Simulation summary

surface decomposition of Mo(PF3)* to Mo* + PF3* over Mo(110); RPBE//rev-vdW-DF2 (remark: this method puts whole depositions too far uphill); reaction energy (each species adsorbed separately) 0.25 eV
bond-breaking step that turns adsorbed CH2CCHCC into adsorbed CHCCHCC plus hydrogen adatom on Al/Rh-terminated RhAl(110); RPBE//rev-vdW-DF2 (remark: not checked against measurements); reaction energy (each species adsorbed separately) -0.02 eV
the reaction MoONCl* → MoON* + Cl* on Mo/N-terminated β-Mo2N(001); RPBE//rev-vdW-DF2 (remark: this method puts whole depositions too far uphill); reaction energy (each species adsorbed separately) 0.63 eV
bare Cu(111), reaction EtOH → OEt* + H* (by O-H scission; EtOH = ethanol), 0.88 nm² cell; RPBE//r2SCAN+rVV10 (remark: not checked against measurements); reaction energy (from the separated reactants to the adsorbed products, with the surface annealed) 0.53 eV